Calculated properties

SiF₄ on clean hexagonal La₂O₃(0001), adsorbed without dissociation, 0.83/nm² by r2SCAN+rVV10 => shortest bond from adsorbate F to surface La 2.52 Å, shortest bond from adsorbate Si to surface O 1.65 Å, largest change in Si-F bond length on adsorption 0.154 Å